Simulation summary

crystal, case, method, remark, result
isolated slab with 2 metal-atom layers built from bulk ferroelectric Pca21 Hf0.5Zr0.5O2 in the (111) orientation, "polar axis along c, alternating Hf and Zr planes, 4 H2O adsorbed on each surface and 1 H⁺ transferred from the positive to the negative surface per 45 Å² cell", one-shot HSE06 on r2SCAN+rVV10 orbitals and geometries, not checked against measurements; some molecules are loosely bound and turn easily; sensitive to the arrangement of H; the k-mesh can miss a band edge, "electron affinity E_vac − EC (bulk EC, surface with positive bound polarization charge) 1.14 eV; electron affinity E_vac − EC (bulk EC, surface with negative bound polarization charge) 0.11 eV"
free-standing (100) slab of antipolar orthorhombic (Pbca) ZrO2 with 6 cation layers, "both surfaces with 1 × (2 Cl in place of one O) per 27 Å² cell each, indexed to a 10.1 Å × 5.3 Å × 5.1 Å cell", r2SCAN+rVV10, not checked against measurements; the k-mesh can miss a band edge, electron affinity measured from the bulk EC to the mean of the two surface vacuum levels 4.67 eV
isolated slab with 6 metal-atom layers built from bulk ferroelectric Pca21 HfO2 in the (100) orientation, "c-axis polarization, NH-for-O substitution on both sides of the slab (1 per side, cell area 25 Å²)", r2SCAN+rVV10, not checked against measurements; sensitive to the arrangement of H; the k-mesh can miss a band edge, electron affinity measured from the bulk EC to the mean of the two surface vacuum levels 1.94 eV
"free-standing α-Al2O3(11-20) thin film (corundum, R-3c, 5 cation layers)", "Miller indices referred to a 4.8 × 4.8 × 13.0 Å cell, clean surface", r2SCAN+rVV10, not checked against measurements; the k-mesh can miss a band edge, electron affinity measured from the bulk EC to the mean of the two surface vacuum levels 1.65 eV
freestanding anatase (I41/amd) TiO2 (001) slab with 6 cation layers, "(2×2) surface cell, 3 × (O → NH) substitution per face per 57 Å²", one-shot HSE06 on r2SCAN+rVV10 orbitals and geometries, not checked against measurements; sensitive to the arrangement of H; one-shot gaps come out too wide in this compound; the k-mesh can miss a band edge, electron affinity averaged over both surfaces 3.35 eV; calculated bandgap (counting any surface states) 2.66 eV
freestanding (100)-oriented rutile SnO2 (P42/mnm) film 6 cation layers thick, "2×1 in-plane cell, uptake of 2 HCl per face per 30 Å²", r2SCAN+rVV10, not checked against measurements; sensitive to the arrangement of H; the k-mesh can miss a band edge, electron affinity measured from the bulk EC to the mean of the two surface vacuum levels 6.56 eV
unsupported 5-cation-layer slab model of the (100) surface of cubic fluorite CeO2 (Fm-3m), pristine surface, one-shot HSE06 on r2SCAN+rVV10 orbitals and geometries, not checked against measurements; one-shot gaps come out too wide in this compound; the k-mesh can miss a band edge, electron affinity measured from the bulk EC to the mean of the two surface vacuum levels 3.67 eV
freestanding MgO thin film with (100) surfaces and 8 cation layers derived from the Fm-3m rocksalt structure, "pristine surfaces, ε_biaxial = +2%", r2SCAN+rVV10, not checked against measurements; the k-mesh can miss a band edge, electron affinity measured from the bulk EC to the mean of the two surface vacuum levels 0.03 eV
a free-standing (10-10) film of 6 cation layers cut from wurtzite (P63mc) AlN, "2×1 cell, with 2 HCl taken up on each face per 31 Å² cell", one-shot HSE06 on r2SCAN+rVV10 orbitals and geometries, not checked against measurements; sensitive to the arrangement of H; the k-mesh can miss a band edge, electron affinity measured from the bulk EC to the mean of the two surface vacuum levels 3.39 eV
3-cation-layer free-standing (11-20) slab of hexagonal wurtzite GaN (P63mc), pristine surface, one-shot HSE06 on r2SCAN+rVV10 orbitals and geometries, not checked against measurements; the k-mesh can miss a band edge, electron affinity measured from the bulk EC to the mean of the two surface vacuum levels 3.25 eV